Formula & Space group & Case & Functional & Result \\
\hline
CdCaPH(112̄0) & No. 186 & slab thickness = 10.5 Å & BEEF-vdW & electron affinity χ 3.11 eV \\
Sc2ZrN3 & P-3m1 & (10-10) surface, 13.8 Å film & HSE & density of electronic states g(E) within roughly 0.2 eV on either side of the Fermi level 0.104 states/eV per atom \\